Calculated properties

MgCd2ZnSe4 [I-4], (001) surface, ending in Cd (out of MgCd) over 2 Se, from the bulk band edges
functional: r²SCAN+rVV10
ionization energy: 5.78 eV

chalcopyrite ZnSnAs2 [I-42d], (001) surface, ending in half a plane of As over ZnSn
functional: r²SCAN+rVV10
isotropic surface stress f (tensile positive): 1.0 N/m

Ta2Zn4O9(10-10) slab [P-3c1], top layer Zn2O2, then O
functional: DFT (r2SCAN)
calculated energy gap at the surface: 3.56 eV

ZnGeAsP(001) slab [I212121], top layer half a layer of As, then ZnGe, from the bulk band edges
functional: DFT (r2SCAN)
ionization energy: 5.27 eV

La2O2(SO4) (lanthanum oxysulfate) [C2/c], N at the O position, Wyckoff position 8f (0.09, 0.37, 0.79)
functional: r²SCAN with HSE06 band edges
unpaired-electron count n_unp at a net charge of +3: 0.00
unpaired-electron count n_unp at a net charge of +2: 1
unpaired-electron count n_unp at a net charge of +1: 0.00
unpaired-electron count n_unp at a net charge of 0: 1
unpaired-electron count n_unp at a net charge of -1: 0.00

wolframite-type gallium tantalate(111) slab, top layer O, then O and O
functional: DFT (r2SCAN)
E − E_VBM of occupied surface states: 0.43 eV
isotropic surface stress f (tensile positive): 2.6 N/m

Cu2ErSi2(101) slab [I4/mmm], top layer half a layer of Er, then Cu
functional: DFT (r2SCAN)
isotropic surface stress f (tensile positive): 0.6 N/m

delta-Ga3Ni5(010) slab, top layer Ga, then 2 Ni and, on the other side, top layer Ni3Ga, then Ga
functional: DFT (r2SCAN)
mean surface energy γ: 1.88 J m-2
average of the principal surface stresses (mean of both faces, tension positive): 2.7 N/m

beta-silicon nitride, N-on-Si antisite
functional: hybrid DFT (HSE06)
charge-state transition level (2−/3−) referenced to the VBM: 3.91 eV
charge-state transition level (2−/3−) under the CBM: 1.86 eV

Bi2(SO4)3 (bismuth sulfate) [R-3], (0001)-oriented surface, top layer Bi, then 3 O
functional: DFT (r2SCAN)
surface energy σ: 0.24 J m-2

Ag2BaTe2 [Pnma], neutral Ba vacancy, Ba-rich conditions
functional: r²SCAN+rVV10
E_f (unrelaxed): 5.27 eV
change in net magnetisation: 0.0 μB

V2O5 [Cc], interstitial Li
functional: hybrid DFT (HSE06)
remark: further charges may be stable
charge-state transition level (+/0) referenced to the VBM: 2.34 eV
charge-state transition level (+/0) under the CBM: 0.63 eV

La2GeBr2 [P-3m1]
functional: hybrid DFT (HSE06)
calculated Eg (1L): 0.77 eV

SrB4S7(100) slab [Pmn21], top layer BS2, then S, from the bulk band edges
functional: hybrid DFT (HSE06)
CBM depth below vacuum: 2.77 eV

RuMo2B2 [Pnnm], Si at infinite dilution
functional: DFT (r2SCAN)
remark: it replaces B
enthalpy of dissolution per solute atom at saturation: 2.04 eV
misfit volume ΔV: 7.5 Å³ per solute atom

SiAsTe3 [R-3]
functional: r²SCAN+rVV10
monolayer electron affinity χ: 3.84 eV
monolayer thickness excluding van der Waals radii: 3.72 Å
single-layer strain on separation from the parent crystal: -0.3 %
interlayer spacing in the crystal: 7.08 Å
distance of closest approach between atoms of different layers: 4.08 Å

CuPdLa2(011) slab [Amm2], top layer La, then Cu
functional: DFT (r2SCAN)
vacuum work function: 2.34 eV

FeLi2Br4(110) slab [Cmmm], top layer half a layer of Li, then 2 Br
functional: r²SCAN+U
magnetic moment within the atomic spheres of the uppermost Fe atoms: 3.65 μB

BiLa3AsO(100) slab [P21/m], top layer La, then As
functional: r²SCAN+rVV10
isotropic surface stress f (tensile positive): -0.2 N/m

Hf5MgN6(131) slab [C2/m], top layer Hf5MgN6, then Hf5MgN6
functional: DFT (r2SCAN)
isotropic surface stress f (tensile positive): 3.8 N/m

MgTe2O5 [Pbcn], C at the O position, Wyckoff position 4c at (0, 0.44, 0.25)
functional: r²SCAN with HSE06 band edges
remark: further charges may be stable
unpaired-electron count n_unp at a net charge of +4: 0.00
unpaired-electron count n_unp at a net charge of +2: 0.00
unpaired-electron count n_unp at a net charge of -1: 1
unpaired-electron count n_unp at a net charge of -2: 0.00

Co2NbSn [Fm-3m], (111) surface, ending in half a plane of Nb over Co
functional: DFT (r2SCAN)
vacuum work function: 3.18 eV

CdSiSb2 [I-42d], C at the Sb position, at the defect's most favorable μ limit
functional: r²SCAN+rVV10 with HSE06 band edges
formation energy with the Fermi level at midgap: 2.47 eV

HfAgKTe2Se [P21/m]
functional: r²SCAN+rVV10
energy above the hull (EAH): 0.0 meV per atom
atomisation energy per atom: 4.13 eV atom⁻¹
mass density: 6.46 g/cc
formation energy per atom including spin-orbit coupling: -1.040 eV atom⁻¹